Calculated properties

La2MgGa3Al4 in P-4m2 by r2SCAN meta-GGA => principal EFG component Vzz at the La site 5.40 ×10²¹ V/m², η of the EFG at La 0.79, magnitude of the La quadrupole coupling constant 26.9 MHz, position of the highest-frequency peak in the lanthanum NQR spectrum 5.38 MHz, principal EFG component Vzz at the Mg site -1.71 ×10²¹ V/m², η of the EFG at Mg 0.00
Nb₂YN₄ in Cmcm by r2SCAN meta-GGA => principal EFG component Vzz at the Y site 8.26 ×10²¹ V/m², η of the EFG at Y 0.46, principal EFG component Vzz at the Nb site -5.60 ×10²¹ V/m², η of the EFG at Nb 0.05, magnitude of the Nb quadrupole coupling constant 43.3 MHz, position of the highest-frequency peak in the niobium NQR spectrum 7.21 MHz
AgTlK₂F₆ in P2₁/c by r2SCAN meta-GGA => principal EFG component Vzz at the Ag site -1.63 ×10²¹ V/m², η of the EFG at Ag 0.50
Hg3AsS4Br in P63mc by r2SCAN meta-GGA => principal EFG component Vzz at the As site -17.4 ×10²¹ V/m², η of the EFG at As 0.00, magnitude of the As quadrupole coupling constant 131 MHz, position of the highest-frequency peak in the arsenic NQR spectrum 65.4 MHz, principal EFG component Vzz at the Br site 3.80 ×10²¹ V/m², η of the EFG at Br 0.00
YNaTe₄O₁₀ in P4₂/nbc by r2SCAN meta-GGA => principal EFG component Vzz at the Te site -51.6 ×10²¹ V/m², η of the EFG at Te 0.64
ThHTeBr in R3m by r2SCAN+rVV10 => principal EFG component Vzz at the Th site 16.8 ×10²¹ V/m², η of the EFG at Th 0.00, magnitude of the Th quadrupole coupling constant 1265 MHz, position of the highest-frequency peak in the thorium NQR spectrum 380 MHz, principal EFG component Vzz at the H site -0.44 ×10²¹ V/m², η of the EFG at H 0.00
GaAuSr₂P in P2₁/m by r2SCAN+rVV10 => principal EFG component Vzz at the Ga site 4.36 ×10²¹ V/m², η of the EFG at Ga 0.31, magnitude of the Ga quadrupole coupling constant 18.0 MHz, position of the highest-frequency peak in the gallium NQR spectrum 9.17 MHz, principal EFG component Vzz at the P site 4.84 ×10²¹ V/m², η of the EFG at P 0.23
Au₆AgBa₂Si in R3̄m by r2SCAN meta-GGA => principal EFG component Vzz at the Ba site -0.60 ×10²¹ V/m², η of the EFG at Ba 0.16, magnitude of the Ba quadrupole coupling constant 3.45 MHz, position of the highest-frequency peak in the barium NQR spectrum 1.73 MHz, principal EFG component Vzz at the Ag site -11.3 ×10²¹ V/m², η of the EFG at Ag 0.01